Simulation summary

At the rVV10 level, Mo substituting for W (site 2 of 3) in NbW3Se4Te4 in P3m1 (1 in 9) shows a density of states within about 0.4 eV of the Fermi level of 0.290 states/eV per atom.
According to LDA (VWN), Li2TiN2 in #164 has a calculated widest gap near the Fermi level of 0.823 eV and a calculated gap between filled and empty levels of 0.823 eV.
At the PET-OMat-S (machine-learned potential) level, Si substituting for In in Pd2InGa in P4/mmm (1 in 8) shows a substitution energy of 0.74 eV.
At the r²SCAN+SOC level, CrB-type LaGa (remark: doubtful: it includes the strain energy of another functional's geometry) shows a formation energy of -0.70 eV per atom.
At the r²SCAN+rVV10 level, a Sb_B center in CuBS2 in #122 (1/8 substitution) shows a substitution energy of 3.43 eV.
At the SevenNet-l3i5 (machine-learned potential) level, a Fe_Al center (site 4 of 4) in Ta2NbAl9 in #139 (1/36 substitution) shows a substitution energy of 1.18 eV.
At the rev-vdW-DF2 level, Rh3InGaS2 in #166 shows a formation energy of -0.55 eV per atom.
According to HSE06 hybrid DFT, the (110) surface of CsCl-type LuCd in Pm-3m (12.8 Å film) has a work function of 3.90 eV.
At the BEEF-vdW level, the (010) surface plane of ordered ZnSe0.2Te0.8 in #8 (thickness t = 6.4 Å) shows a calculated band gap of 1.79 eV.
At the MACE-MPA-0 (machine-learned potential) level, Rb2Al3 in #139 shows a bulk modulus of 17 GPa.
At the HSE06 hybrid DFT level, TiNb3 in #225 shows a density of states within about 0.4 eV of the Fermi level of 1.381 states/eV per atom.
According to DFT (PBEsol), a neutral Rh-on-S antisite (next to 1 Ir and 3 Rh) in IrRh5S8 in I-4m2 (28-atom cell, from the pure elements) (remark: doubtful) has a formation energy of 3.47 eV.